yttrium and gadolinium co-doped monoclinic HfO2 (P21/c) on 3.12% and 3.12% of cation sites respectively, with 1.56% of O sites vacant for charge compensation, zero stress, one Hf30YGdO63 special quasirandom structure (SQS) by r²SCAN+rVV10 → effective coordination number of oxygen 3.4, mean O bond length 2.131 Å
tetragonal polymorph of Hf0.5Zr0.5O2 (P42/nmc) with silicon replacing 6.25% of the host cations, in-plane lattice fixed to the polar phase's (001) plane at -2% biaxial strain, most stable orientation of this phase, one Hf15Zr15Si2O64 special quasirandom structure by r²SCAN+rVV10 (remark: the tetragonal cell is distorted, and is tetragonal only on average) → effective coordination number of oxygen 3.0, mean O bond length 2.070 Å
tin-doped Hf0.5Zr0.5O2 in the non-polar orthorhombic Pbcn structure, with Sn on 6.25% of cation sites and uncompensated V_O on 1.56% of O sites, zero stress, one Hf15Zr15Sn2O63 special quasirandom structure (SQS) by r²SCAN+rVV10 → effective coordination number of oxygen 2.9, mean O bond length 2.086 Å
Hf0.5Zr0.5O2:Ti (Pca2₁, Ti on 6.25% of cation sites), in-plane lattice fixed to the polar phase's (001) plane at -3% biaxial strain, most stable orientation of this phase, one Hf15Zr15Ti2O64 special quasirandom structure by r²SCAN+rVV10 → effective coordination number of oxygen 3.4, mean O bond length 2.117 Å
Al0.75Sc0.25N:Be,O (rock salt, Be cation fraction 4.17%, O anion fraction 4.17%), zero stress, one Al34Sc12Be2N46O2 special quasirandom structure (SQS) by r²SCAN+rVV10 → effective coordination number of oxygen 5.1, mean O bond length 2.117 Å, effective coordination number of nitrogen 5.6, mean N bond length 2.054 Å
polar orthorhombic (Pca21) HfO2 with In on 3.12% of the cation sites and Ta on 3.12% of the cation sites, zero stress, one Hf30InTaO64 special quasirandom structure (SQS) by r²SCAN+rVV10 → effective coordination number of oxygen 3.4, mean O bond length 2.128 Å
Hf0.5Zr0.5O2:Ce (Pca2₁, Ce on 6.25% of cation sites), in-plane lattice fixed to the polar phase's (111) plane at +3% biaxial strain, most stable orientation of this phase, one Hf15Zr15Ce2O64 special quasirandom structure by r²SCAN+rVV10 → effective coordination number of oxygen 3.3, mean O bond length 2.156 Å
polar orthorhombic (Pca21) Hf0.5Zr0.5O2 with Be on 9.38% of the cation sites and compensating vacancies on 4.69% of the O sites, stress-free, one quasi-random Zr15Hf14Be3O61 cell by r²SCAN+rVV10 → effective coordination number of oxygen 3.0, mean O bond length 2.054 Å
monoclinic P21/c Hf0.5Zr0.5O2 with 6.25% cation-site Al doping and 1.56% of O sites vacant for charge compensation, in-plane lattice fixed to the polar phase's (001) plane at -1% biaxial strain, most stable orientation of this phase, one Hf15Zr15Al2O63 special quasirandom structure by r²SCAN+rVV10 → effective coordination number of oxygen 3.3, mean O bond length 2.105 Å
nonpolar orthorhombic Pbcn polymorph of HfO2 at cation fractions of 6.25% Al and 6.25% Nb, zero stress, one Hf28Al2Nb2O64 special quasirandom structure (SQS) by r²SCAN+rVV10 → effective coordination number of oxygen 2.9, mean O bond length 2.060 Å
nonpolar orthorhombic Pbcn polymorph of HfO2 at cation fractions of 6.25% Sc and 6.25% Ta, zero stress, one Hf28Sc2Ta2O64 special quasirandom structure (SQS) by r²SCAN+rVV10 → effective coordination number of oxygen 2.9, mean O bond length 2.073 Å
polar orthorhombic (Pca21) HfO2 with Lu on 12.5% of the cation sites and Ta on 12.5% of the cation sites, stress-free, one quasi-random Hf24Lu4Ta4O64 cell by r²SCAN+rVV10 → effective coordination number of oxygen 3.3, mean O bond length 2.124 Å
Hf0.5Zr0.5O2:Ti (Pca2₁, Ti on 12.5% of cation sites), (001) film, 0% biaxial strain, one Hf14Zr14Ti4O64 SQS by r²SCAN+rVV10 → effective coordination number of oxygen 3.3, mean O bond length 2.113 Å
rock salt Zn0.67Mg0.33O with Ge on 2.08% of the cation sites and compensating vacancies on 2.08% of the cation sites, stress-free, one quasi-random Zn30Mg16GeO48 cell by r²SCAN+rVV10 → effective coordination number of oxygen 5.8, mean O bond length 2.107 Å
monoclinic P21/c Hf0.5Zr0.5O2 with 6.25% cation-site Ca doping and 3.12% of O sites vacant for charge compensation, in-plane lattice fixed to the polar phase's (001) plane at -2% biaxial strain, most stable orientation of this phase, one Hf15Zr15Ca2O62 special quasirandom structure by r²SCAN+rVV10 → effective coordination number of oxygen 3.3, mean O bond length 2.114 Å
lanthanum and fluorine co-doped monoclinic Hf0.5Zr0.5O2 (P21/c) with cation-site and anion-site dopant fractions of 12.5% and 6.25% respectively, zero stress, one Hf14Zr14La4O60F4 special quasirandom structure (SQS) by r²SCAN+rVV10 → effective coordination number of oxygen 3.3, mean O bond length 2.149 Å, effective coordination number of fluorine 2.6, mean F bond length 2.258 Å
aluminum and fluorine co-doped monoclinic Hf0.5Zr0.5O2 (P21/c) with cation-site and anion-site dopant fractions of 3.12% and 1.56% respectively, zero stress, one Zr16Hf15AlO63F special quasirandom structure (SQS) by r²SCAN+rVV10 → effective coordination number of oxygen 3.4, mean O bond length 2.124 Å, effective coordination number of fluorine 2.9, mean F bond length 2.247 Å
(La, W)-codoped t-ZrO2 (P42/nmc) with dopants on 6.25% and 3.12% of cation sites, respectively, zero stress, one Zr29La2WO64 special quasirandom structure (SQS) by r²SCAN+rVV10 → effective coordination number of oxygen 3.2, mean O bond length 2.143 Å
P42/nmc tetragonal Hf0.5Zr0.5O2, Y on 6.25% of cation sites, compensating O vacancies on 1.56% of O sites, in-plane lattice fixed to the polar phase's (001) plane at +1% biaxial strain, most stable orientation of this phase, one Hf15Zr15Y2O63 special quasirandom structure by r²SCAN+rVV10 (remark: the tetragonal cell is distorted, and is tetragonal only on average) → effective coordination number of oxygen 3.2, mean O bond length 2.144 Å
(Lu, Nb)-codoped t-HfO2 (P42/nmc) with dopants on 6.25% and 6.25% of cation sites, respectively, zero stress, one Hf28Lu2Nb2O64 special quasirandom structure (SQS) by r²SCAN+rVV10 (remark: the tetragonal cell is distorted, and is tetragonal only on average) → effective coordination number of oxygen 3.2, mean O bond length 2.125 Å
polar orthorhombic (Pca21) Hf0.5Zr0.5O2 with Te on 6.25% of the cation sites, stress-free, one quasi-random Hf15Zr15Te2O64 cell by r²SCAN+rVV10 → effective coordination number of oxygen 3.4, mean O bond length 2.136 Å
polar orthorhombic (Pca21) Hf0.5Zr0.5O2 with Gd on 6.25% of the cation sites and compensating vacancies on 1.56% of the O sites, (001) film at +1% biaxial strain, one quasi-random Hf15Zr15Gd2O63 cell by r²SCAN+rVV10 → effective coordination number of oxygen 3.3, mean O bond length 2.148 Å
polar orthorhombic (Pca21) ZrO2 with Sc on 9.38% of the cation sites and V on 9.38% of the cation sites, stress-free, one quasi-random Zr26Sc3V3O64 cell by r²SCAN+rVV10 → effective coordination number of oxygen 3.1, mean O bond length 2.083 Å
non-polar orthorhombic (Pbcn) Hf0.5Zr0.5O2 with Sc on 6.25% of the cation sites and F on 3.12% of the anion sites, stress-free, one quasi-random Hf15Zr15Sc2O62F2 cell by r²SCAN+rVV10 → effective coordination number of oxygen 2.9, mean O bond length 2.084 Å, effective coordination number of fluorine 2.9, mean F bond length 2.212 Å